FeCrAs2 in P-3m1
functional: MACE-MPA-0 (machine-learned potential)
remark: doubtful: it relaxed to a cell whose proportions differ from the given one's by over 8%
single-crystal elastic constant C44: 119.6 GPa
Poisson's ratio νH in the Hill approximation: 0.278
longitudinal acoustic velocity (polycrystalline average): 4.610 km/s
polycrystalline shear wave velocity: 2.556 km/s
θD from the mean sound velocity: 343.2 K

Mg2CdZnS4 in I-42m
functional: PET-MAD-S 1.6 (machine-learned potential)
single-crystal elastic constant C44: 32.85 GPa
Poisson's ratio νH in the Hill approximation: 0.343
longitudinal acoustic velocity (polycrystalline average): 5.333 km/s
polycrystalline shear wave velocity: 2.610 km/s
θD from the mean sound velocity: 309.4 K

Al3AsBi2 in P3m1
functional: DFT-PBEsol
single-crystal elastic constant C44: 22.77 GPa
Poisson's ratio νH in the Hill approximation: 0.283
longitudinal acoustic velocity (polycrystalline average): 3.884 km/s
polycrystalline shear wave velocity: 2.136 km/s
θD from the mean sound velocity: 231.3 K

W3CrO12 in R-3
functional: PET-OMAD-S (machine-learned potential)
single-crystal elastic constant C44: 55.43 GPa
Poisson's ratio νH in the Hill approximation: -0.036
longitudinal acoustic velocity (polycrystalline average): 4.119 km/s
polycrystalline shear wave velocity: 2.963 km/s
θD from the mean sound velocity: 410.2 K

Ga2PtLu in P4/mmm
functional: PET-OMat-S (machine-learned potential)
single-crystal elastic constant C44: 43.71 GPa
Poisson's ratio νH in the Hill approximation: 0.343
longitudinal acoustic velocity (polycrystalline average): 3.553 km/s
polycrystalline shear wave velocity: 1.736 km/s
θD from the mean sound velocity: 221.2 K

SnCd4SeTe4 in R3m
functional: PET-OMAD-S (machine-learned potential)
single-crystal elastic constant C44: 28.61 GPa

ordered BiTe0.5Se0.5 in P3m1
functional: SevenNet-0+D3(BJ) (machine-learned potential)
single-crystal elastic constant C44: 19.35 GPa

AlRu2W in Fm-3m
functional: r²SCAN+rVV10
single-crystal elastic constant C44: 132.2 GPa
Poisson's ratio νH in the Hill approximation: 0.429